We ran DFT (r2SCAN) on B4 Tc1 V3 in Imm2 and found that its E_form is -0.8 eV/atom.
We ran band alignment in G0W0 (on r²SCAN's bands) on Cd1 Cl2 Cs1 N1 O3(11-20) in P6_3/mmc and found that its ionization energy (G0W0) is 9.32 eV and its depth of the G0W0 quasiparticle conduction band edge below the vacuum level is 1.94 eV.
When AgVP2Te6 in P1 is calculated with r²SCAN+rVV10 (remark: the magnetic order is undecided), the maximum local moment m_max is 1.93 μB, the μ_0M_s is 0.08 T and the energy gain of the FM state over the most stable alternative spin configuration is 2 meV per magnetic atom.
We ran r²SCAN+rVV10 on the (100) surface of Gd2Os in P21/m and found that its electron work function is 2.8 eV.
We ran r²SCAN+rVV10 on ScNbSb in I4/mmm and found that its net magnetization is 0.0 μ_B/atom.
We ran DFT (r2SCAN) on the (110) surface of B2 TiRu in Pm-3m (slab: large) and found that its Ead of H using r²SCAN is -1.06 eV, its ΔE_OH* (r2SCAN) is -2.125 eV and its r²SCAN adsorption energy difference ΔE_H − ΔE_OH is 1.07 eV.
We ran DFT (r2SCAN) on MgZn3O4 in Pmn21 and found that its net magnetization is 0.0 μ_B/atom.
When Be1 Ga1 Ir2 in Fm-3m is calculated with MS2, the mean atomic volume is 12 Å^3/atom.
We ran DFT (r2SCAN) on a neutral Va_{Mg} center in ordered Mg1.5Cd0.5Au in P-3m1 and found that its M_tot(with vacancy) − M_tot(pristine) is 0.00 μB.
We ran DFT (r2SCAN) on Ge2 Mg6 Si1 in Immm and found that its mean atomic volume is 21 Å^3/atom.
When Ga2 S1 Si1(110) in I-42d is calculated with HSE06, as a correction to r²SCAN+rVV10, the IP (HSE06) is 5.61 eV and the E_vac − E_CBM (HSE06, most stable face) is 3.50 eV.
We ran r²SCAN+rVV10 on As3 Ge2 Sn1 in C2/m and found that its E_form is 0.0 eV/atom.